DFT results

FeCoNi2 (P4/mmm, No. 123) / MS1 / mean atomic volume 10.8 Å³/atom
LuOBr (lutetium oxybromide), two-dimensional crystal, bilayer, parallel stacking, Br over Lu / HISS+SOC / valence band maximum below the vacuum level 8.23 eV
HfZrIr3Ni3 (Pmmm, No. 47), (2+2) SL / MACE-MPA-0 (machine-learned potential) / mean atomic volume 14.6 Å³/atom
BaSrCu6Si2 (P-4m2), 1 + 1 superlattice / MS-PBEl / theoretical bandgap 0.00 eV